First-principles data

We ran PBEsol on HSE06 geometries on a pair made of vanadium incorporated on the Si sublattice and a Si vacancy defect in 4H-carborundum (space group P6₃mc) (4H polytype, charge -1, spin 1, on the hexagonal site of Si and the quasi-cubic site of Si, about Cs symmetry, nucleus: Si with 4 C at 1.83 to 1.90 Å, 3.7 Å from the atom with the most spin, mean of 2 alike) and found that its local spin population from Voronoi analysis is 0.007 electrons. When the Ga_Si–Mnᵢ complex in diamond cubic elemental silicon (charge +1, spin 5/2, about C3v symmetry, nucleus: Ga with 4 Si at 2.33 to 2.49 Å and 1 Mn at 2.47 Å, part of the defect, 2.47 Å from the atom with the most spin) is calculated with DD-PBE0 on HSE06 geometries, the local spin population from Voronoi analysis is 0.073 electrons. When the F_O–La_Hf complex in monoclinic hafnium dioxide (charge -1, spin 1/2, on the O site with 3 Hf at a mean 2.08 Å, about C1 symmetry, nucleus: Hf with 7 O at 2.05 to 2.23 Å, 3.54 Å from the atom with the most spin) is calculated with hybrid DFT (HSE06) (remark: this charge is never the stable one), the local spin population from Voronoi analysis is 0.010 electrons and the integrated d spin density inside the atomic PAW sphere is 0.010 electrons.